{"formula": "Ba₄HfZrPb₂O₁₂", "sg": "I4/mmm", "xc": "PBEsol", "remark": "doubtful: the cell and its end members may not have kept one structure", "alloy formation enthalpy from the P4/mmm parent compounds Ba₂ZrPbO₆ and Ba₂HfPbO₆ [meV/atom]": -0.173}